Computed values

Q: What does r²SCAN give for tetragonal Sc4NbRu5 intermetallic (space group P4/mmm, tetragonal)?
A: The perceptual lightness L* is 75, the redness (a*) is 0.00, the CIE b* is 0.00 and the CIELAB chroma C* is 0.00.